Formula & Case & Method & Sc-Si distance (new bond, first product) [Å] & BO_Mayer(Sc–Si) of the new bond in product 1 & Hirshfeld charge of Sc in the first product [e] & Si-N bond length in the second product (bond formed by the reaction) [Å] & Mayer bond order (MBO) of the newly formed Si–N bond in the second product & Hirshfeld charge of the silicon atom in the second product [e] \\
\hline
gas-phase silylation Sc(Me-amd)Cp2 + Si2H6 → Sc(SiH3)Cp2 + SiH3N(C(CH3)(NCH3))(CH3) & Me-amd: N,N'-dimethylacetamidinate & ωB97X-D3(BJ) & 2.69 & 0.87 & 0.39 & 1.76 & 1.14 & 0.32 \\